DFT results

hydrogen-terminated Si(001)-2×1 surface, reaction GeH3(g) + H* → GeH4(g) (abstraction by a radical) at a surface Si atom, lateral cell size 2.36 nm² by transition-state theory on RPBE//r²SCAN+rVV10 (remark: r2SCAN+rVV10 missed its lab check on barriers; a barrierless path may exist) => log10(r/s⁻¹) per free site from the gas at 1 Torr and 400 °C 2.1, log10(r/s⁻¹) per free site from the gas at 1 Torr and 600 °C 2.5, log10(r/s⁻¹) per free site from the gas at 1 Torr and 800 °C 2.8, log10(r/s⁻¹) per free site from the gas at 1 Torr and 1000 °C 3.0
Σ9 (114)[1-10] symmetric tilt grain boundary in bcc Mo, pulled along its normal at 0 K with the lateral lattice held, 36-site bicrystal 4.5 Å across at its narrowest with boundaries 14 Å apart, 520 eV cutoff, strain counted from the clean bicrystal's length by r²SCAN (remark: not fully relaxed) => largest void radius at 15% strain (measured to the nearest nucleus) 2.8 Å, largest lateral slip between neighbouring atoms (at 15% strain) 0.6 Å